Computed values

crystal	space group	case	method	remark	E_f [eV]
CdHgSSe	Pmn21	neutral Hg-on-Cd antisite, 32-atom cell, from the pure elements	PET-OMAD-S+D3(BJ) (machine-learned potential)	-	0.75
Sn2Ge5Si9	No. 1	neutral silicon monovacancy (V_{Si}) (site 4 of 9), 32-atom cell, from the pure elements	SCAN+rVV10	doubtful: it includes the strain energy of another functional's geometry	1.85
Li2PdSb	No. 216	neutral antimony monovacancy (V_{Sb}), 32-atom cell, from the pure elements	GGA-PBEsol	-	2.44
Ag3GaBi3S8	No. 166	neutral silver self-interstitial (Ag_{i}), 30-atom cell, from the pure elements	r²SCAN+D3(BJ)+SOC	doubtful: it includes the strain energy of another functional's geometry	-0.64
NiSe	P-3m1	neutral Se vacancy, 36-atom cell, Ni-rich	r²SCAN	doubtful: it includes the strain energy of another functional's geometry	1.96
HfSn2GeO8	No. 8	neutral oxygen monovacancy (V_{O}) (site 1 of 8), 36-atom cell, from the pure elements	HSE	-	4.30
BaIr4Ge6	No. 121	neutral iridium monovacancy (V_{Ir}), 33-atom cell, from the pure elements	MS1	doubtful: it includes the strain energy of another functional's geometry	2.18
Y6PSe3S2	No. 12	neutral selenium antisite on the sulfur site (Se_{S}), 36-atom cell, from the pure elements	HSE	doubtful: it includes the strain energy of another functional's geometry	0.49
In6Ga	No. 12	neutral indium antisite on the gallium site (In_{Ga}), 28-atom cell, In-rich	GGA-PBEsol	-	0.07
GeTiTe3	-	neutral tellurium antisite on the titanium site (Te_{Ti}) in a sheet, 30-atom cell, from the pure elements	r²SCAN	doubtful: the cells may be in different spin or electronic states, so their differences needn't come from the stated change	2.18
CaIr4Zn8	No. 139	neutral calcium antisite on the iridium site (Ca_{Ir}), 26-atom cell, from the pure elements	OFR2	doubtful: it includes the strain energy of another functional's geometry	1.72
MgZnCo4S8	No. 216	neutral sulfur monovacancy (V_{S}) (next to 3 Co and 1 Mg), 28-atom cell, from the pure elements	HSE	doubtful: it includes the strain energy of another functional's geometry	2.85
Ag2MoBr6	-	neutral silver antisite on the molybdenum site (Ag_{Mo}) in a sheet, 36-atom cell, from the pure elements	r²SCAN	-	2.40
MnCo5Ga6	No. 71	neutral gallium monovacancy (V_{Ga}) (14-fold site), 24-atom cell, from the pure elements	PET-OMat-S (machine-learned potential)	-	1.60
SnGeSi4N8	No. 82	neutral germanium self-interstitial (Ge_{i}), 28-atom cell, from the pure elements	r²SCAN+rVV10	-	7.43
pyrite PtP2	-	neutral interstitial hydrogen (H_{i}), 24-atom cell, P-rich	r²SCAN	-	2.13
Rh2PtCuAl8	No. 21	neutral copper antisite on the platinum site (Cu_{Pt}), 48-atom cell, from the pure elements	r²SCAN	-	1.57
tetragonal PdO	No. 131	neutral interstitial lithium (Li_{i}), 32-atom cell, O-rich	SevenNet-l3i5 (machine-learned potential)	-	-0.88
TiRuRhIn	F-43m	neutral In-on-Ti antisite, 32-atom cell, from the pure elements	GGA-PBEsol	-	1.63
Li2AgMnCl6	P1	neutral Cl interstitial, 30-atom cell, from the pure elements	PET-OMat-S (machine-learned potential)	-	0.88
MnSbTe	-	neutral tellurium antisite on the antimony site (Te_{Sb}) in a sheet, 36-atom cell, from the pure elements	GGA-PBEsol	-	-0.50
Hf3PdNiSi3	Amm2	neutral Pd-on-Hf antisite (next to 6 Hf, 4 Pd and 5 Si), 48-atom cell, from the pure elements	GGA-PBEsol	-	1.47
ilmenite-type NaMnCl3	-	neutral chlorine self-interstitial (Cl_{i}), 30-atom cell, from the pure elements	GGA-PBEsol	-	0.20
Ge4Si11C	No. 8	neutral silicon monovacancy (V_{Si}) (site 5 of 11), 32-atom cell, from the pure elements	LDA	doubtful: it includes the strain energy of another functional's geometry	3.07
Cd8S7Se	No. 25	neutral cadmium monovacancy (V_{Cd}) (site 1 of 6), 32-atom cell, from the pure elements	r²SCAN	-	4.41
Cd6HgS5Se2	No. 160	neutral sulfur monovacancy (V_{S}) (site 4 of 5), 42-atom cell, from the pure elements	r²SCAN	-	3.13
Mg4Zn4S5Se3	No. 156	neutral selenium monovacancy (V_{Se}) (site 3 of 3), 48-atom cell, from the pure elements	GGA-PBEsol	-	3.38
Ba2Au3Sn4Bi	No. 115	neutral barium self-interstitial (Ba_{i}), 30-atom cell, from the pure elements	optB88-vdW	doubtful: it includes the strain energy of another functional's geometry	0.94
PbSnSSe	No. 6	neutral lead antisite on the tin site (Pb_{Sn}) (next to 3 Se), 32-atom cell, from the pure elements	SOGGA11	doubtful: it includes the strain energy of another functional's geometry	-0.05
SrAlVO5	No. 15	neutral vanadium monovacancy (v_{V}), 32-atom cell, from the pure elements	HSE	-	12.79
YRhPt2	No. 123	neutral platinum antisite on the yttrium site (Pt_{Y}), 32-atom cell, from the pure elements	r²SCAN	-	3.79
CaPd2Ag4	No. 139	neutral palladium antisite on the silver site (Pd_{Ag}), 28-atom cell, from the pure elements	r²SCAN+D3(BJ)+SOC	doubtful: it includes the strain energy of another functional's geometry	-0.27